DFT results

At the Meep, on r²SCAN level, B4 Ir2 Os2 Sr1 Th1 in F222, orthorhombic shows a dense L/S contrast of the mask of 97.6 % and a mask ΔBF between two pitches of 5.6 nm.
At the Meep, on r²SCAN level, YIr2Ge2 in P4/nmm shows a dense L/S contrast of the mask of 97.9 % and a mask ΔBF between two pitches of 5.6 nm.
According to Meep, on r²SCAN, B6 Sc1 W2 in R3̄m, rhombohedral has a dense L/S contrast of the mask of 98.3 % and a mask ΔBF between two pitches of 5.9 nm.
At the Meep, on r²SCAN level, B3 Fe2 W1 in Cmcm, orthorhombic shows a dense L/S contrast of the mask of 96.9 % and a mask ΔBF between two pitches of 5.1 nm.
According to Meep, on r²SCAN, B3 Re1 in P6̄m2, hexagonal has a dense L/S contrast of the mask of 98.8 % and a mask ΔBF between two pitches of 6.2 nm.
According to Meep, on r²SCAN, NiAs-type PtBi has a dense L/S contrast of the mask of 93.1 % and a mask ΔBF between two pitches of 11.3 nm.
According to Meep, on r²SCAN, Mn2BeB in Amm2 has a dense L/S contrast of the mask of 95.2 % and a mask ΔBF between two pitches of 6.3 nm.
According to Meep, on r²SCAN+rVV10, Se8 Ta5 in C2/m, monoclinic has a dense L/S contrast of the mask of 97.2 % and a mask ΔBF between two pitches of 5.6 nm.